Calculated properties

## CuHg2AlSe4 (I-42m)
PBEsol results
lowest optical phonon at the zone centre (negative if imaginary): 34.61 cm⁻¹

## RbLiO (P4/nmm)
HSE06 results
calculated smallest direct gap: 1.865 eV

## BaSrBiVO6 (R3), on the lattice of BaSrBiSbO6
LC-ωPBE results
calculated smallest direct gap: 8.239 eV

## Cs3KAu2AsP (Pm)
MS1 results
electron effective mass: 0.49 electron masses

## rhombohedral BaBiO3 (R-3), +1.12% shear strain between [1-100] and [0001]
optB88-vdW results
remark: doubtful: the cells may differ in a second way, such as a distortion that only some of them made, so their differences needn't come from the stated change
calculated band gap: 0.16 eV

## Sn4AsIBr4 (Cm)
PET-OMat-S (machine-learned potential) results
formation energy: -0.64 eV per atom

## CsRb2Au3P2 (R-3m)
LDA results
calculated band gap: 0.99 eV

## BN (P-6m2), +1% uniaxial strain along [0001]
HSE06+BSE results
binding energy of the lowest direct exciton: 0.707 eV
energy of the lowest bright exciton: 5.110 eV
refractive index at 589 nm with excitons: 2.172
experiment: unstrained BN (hBN, P63/mmc): exciton binding energy = 149 meV, or 0.149 eV (single crystal, optical absorption and cathodoluminescence); unstrained BN (zincblende, F-43m): refractive index = 2.117 (nominally at 540-590 nm)

## CaSeO4 (Pmn21)
r²SCAN results
formation energy: -1.79 eV per atom
experiment: CaSeO4 (phase not stated): formation enthalpy = -1112.1 kJ/mol (powder, 298 K, solution calorimetry)

## Ni3Sn (I4/mmm)
HSE06 results
density of states within about 0.2 eV of the Fermi level: 0.359 states/eV per atom
mean Fermi velocity: 7.001 10⁵ m/s

## K2TeO4 (I4/mmm)
TASK results
electron effective mass: 0.86 electron masses

## Al4AsP3 (P3m1)
PBEsol results
remark: without LO-TO splitting
highest zone-center phonon: 451 cm⁻¹

## Cs2ZnSiTe4 (I-42m)
HSE06 results
formation energy: -0.73 eV per atom

## LiCuGa2Se4 (I-42m), -0.5% uniaxial strain along [100]
PET-OMAD-S (machine-learned potential) results
energy relative to the unstrained cell: 0.060 meV/atom
uniaxial stress, positive in tension: -0.184 GPa

## PdTeSe4 (P2/m)
PET-OMAD-S (machine-learned potential) results
remark: doubtful: the cell and its end members may not have kept one structure
energy of mixing from PdTe5 and PdSe5 in the P2/m structure: -14.87 meV/atom

## FePt2Sb (I4/mmm)
PBEsol results
volume: 15.6 Å³ per atom

## RbBrCl2 (R-3m)
HSE06 results
bulk modulus: 11 GPa

## Sr2SH2 (I4/mmm)
N12 results
calculated smallest direct gap: 2.672 eV

## ScInAl2N4 (P-4m2), at 10 GPa
HSE06 results
calculated smallest direct gap: 3.490 eV

## Mg2Zn3S5 (R3m), +1.12% shear strain between [1-100] and [11-20]
PBEsol+D3 results
energy relative to the unstrained cell: 0.207 meV/atom
shear stress: 0.290 GPa

## MgCu2SiS4 (I-42m)
PBEsol results
lowest optical phonon at the zone centre (negative if imaginary): 82.99 cm⁻¹
mean electronic relative permittivity: 6.945
long-wavelength refractive index (mean over directions): 2.635
birefringence (extraordinary less ordinary index): 0.088

## SrOBr (C2/m), at 3 GPa
LDA results
volume: 19.3 Å³ per atom

## VPdNi (P-6m2)
HISS results
calculated band gap: 0.00 eV

## SnGe4C (I-4m2)
HSE06 results
volume: 20.5 Å³ per atom

## GeSi9C2 (Pmm2)
HSE06 results
bulk modulus: 121 GPa

## Rb2PdF3Cl (Amm2)
LC-ωPBE results
calculated band gap: 9.43 eV

## Cu2TeCl6 (R-3)
LDA results
lowest optical phonon at the zone centre (negative if imaginary): 55.97 cm⁻¹

## Sn3S3Se2Te (P3m1), on the lattice of Zr3S3Se2Te
rVV10 results
lowest optical phonon at the zone centre (negative if imaginary): 19.96 cm⁻¹

## NbH (Cccm)
PET-OMAD-S (machine-learned potential) results
lowest optical phonon at the zone centre (negative if imaginary): 127.0 cm⁻¹

## Ti2WSi2 (P4/mbm)
HSE06 results
bulk modulus: 200 GPa

## InGa2BN4 (R3m)
LDA results
formation energy: -0.46 eV per atom

## V2CrS6 (P-31m)
MS1 results
remark: doubtful: it includes the strain energy of another functional's geometry
formation energy: -0.79 eV per atom